DFT results

r2SCAN+rVV10 run on amorphous Se0.55As0.45 (remark: a learned potential made the glass) finished: density ρ = 4.42 g cm⁻³